crystal & space group & case & method & result \\
\hline
Al$_{2}$NP & P3m1 & - & SevenNet-l3i5 (machine-learned potential) & lowest Γ-point phonon frequency excluding acoustic modes (imaginary reported as negative) 143.3 cm⁻¹ \\
CuPt-ordered In2PAs & R3m & -1% biaxial strain in the (0001) plane & MACE-MPA-0 (machine-learned potential) & lowest Γ-point phonon frequency excluding acoustic modes (imaginary reported as negative) 51.94 cm⁻¹ \\
K$_{2}$Na$_{2}$OI$_{2}$ & I4/mmm & - & GGA-PBEsol & lowest Γ-point phonon frequency excluding acoustic modes (imaginary reported as negative) 13.41 cm⁻¹ \\
Ge$_{7}$Si & P3m1 & +2% (0001) biaxial strain & Tersoff (force field) & lowest Γ-point phonon frequency excluding acoustic modes (imaginary reported as negative) 71.80 cm⁻¹ \\
TaNbSb$_{2}$ & Pc & - & PET-OMAD-S (machine-learned potential) & lowest Γ-point phonon frequency excluding acoustic modes (imaginary reported as negative) 70.05 cm⁻¹ \\
zinc blende SiGe & F$\bar{4}$3m & +2% [111] uniaxial strain & r²SCAN & lowest Γ-point phonon frequency excluding acoustic modes (imaginary reported as negative) 403.0 cm⁻¹ \\
MoH & P42/mmc & - & GGA-PBEsol & lowest Γ-point phonon frequency excluding acoustic modes (imaginary reported as negative) 117.6 cm⁻¹ \\
MgZn$_{4}$S$_{5}$ & R3m & -1.5% (0001) biaxial strain & r²SCAN & lowest Γ-point phonon frequency excluding acoustic modes (imaginary reported as negative) 43.87 cm⁻¹; average ε$_{∞}$ 5.066; directionally averaged long-wavelength refractive index 2.251; birefringence (n$_{e}$ − n$_{o}$) 0.006 \\
ZrSiC2 & P63mc & - & PET-OMat-S (machine-learned potential) & lowest Γ-point phonon frequency excluding acoustic modes (imaginary reported as negative) 52.89 cm⁻¹ \\
cubic perovskite magnesium titanate & - & - & SevenNet-l3i5 (machine-learned potential) & lowest Γ-point phonon frequency excluding acoustic modes (imaginary reported as negative) -281.8 cm⁻¹ \\
CsCl-type LaZn & Pm-3m & -3% biaxial strain in the (111) plane, other dimensions held & GGA-PBE & lowest Γ-point phonon frequency excluding acoustic modes (imaginary reported as negative) 116.6 cm⁻¹ \\
GeSi$_{2}$O$_{6}$ & C2 & - & GGA-PBEsol & lowest Γ-point phonon frequency excluding acoustic modes (imaginary reported as negative) 119.9 cm⁻¹; average ε$_{∞}$ 2.676; directionally averaged long-wavelength refractive index 1.636 \\